DFT results

Within rev-vdW-DF2//r2SCAN+rVV10, the reaction Ru(tmm)(CO)3 → Ru(tmm)(CO)2* + CO (Ru(tmm)(CO)3 = tricarbonyl(trimethylenemethane)ruthenium) at a full inhibitor layer of butyl(dimethylamino)dimethylsilane (bound by SiMe2(nBu)(NMe2) + H* → SiC6H15* + C2H7N; 0.7 per nm²) on methylated amorphous SiO2 (a model of SiOCH), with 2.8 Si-CH3 and 1.4 OH per nm² (1.45 nm² cell) (remark: not checked against measurements; from a constrained structure, not a true saddle; one patch of a glass that a learned potential made; the slab may have a lower form) is found to have a ΔE$_{TS}$ (vs. separated reactants) of 1.43 eV, a transition-state energy relative to the adsorbed state of 1.96 eV and a ΔE‡ shift of the TS level by the inhibitor (inhibited − uninhibited, best site on each) of 0.22 eV.
Within HSE06, interstitial B in beta-Si3N4 (space group P63/m) (charge +1) (remark: its small supercell probably lowers the symmetry) is found to have a distance between B and its 4th closest N neighbour of 2.44 angstrom, a B–N stretching force constant for the 4th nearest N atom of -2.6 eV/Å², a distance between B and its 5th closest N neighbour of 2.48 angstrom and a B–N stretching force constant for the 5th nearest N atom of -3.0 eV/Å².
Within optB88-vdW//r2SCAN+rVV10, the reaction TiCl4 → TiCl3* + Cl* on OH-terminated amorphous TiO$_2$ (4.1 OH nm⁻²) (1.46 nm² periodic slab model) (remark: not checked against measurements; one patch of a glass that a learned potential made) is found to have a ΔE$_r$ for forming the adsorbed products from the non-interacting reactants of -1.03 eV.
N on O's site in amorphous InGaZnO4 (at an O site originally bonded to Ga at 1.86 Å, In at 2.17 Å, Zn at 2.18 Å, Zn at 2.19 Å) was studied in DD-PBE0 (remark: a learned potential made the glass; not checked against measurements, and a related check on crystals missed; a single hole may be bound too weakly; one site in one model), where its correlation energy U equals -0.21 eV.